{"formula": "ordered Cd₀.₅Zn₀.₅S", "sg": "P4̄m2", "case": "at 1 GPa", "xc": "DFT (r2SCAN)", "volume [Å³/atom]": 22.0}
{"formula": "ordered Mg₀.₇₅Zn₀.₂₅O", "sg": "P4/mmm", "xc": "PET-OMat-S (machine-learned potential)", "volume [Å³/atom]": 9.8}